Task: estimate the r²SCAN+SOC result for WAlO₄ (C2/m) (+2% biaxial strain in the (001) plane).
Answer: calculated lowest direct bandgap 1.407 eV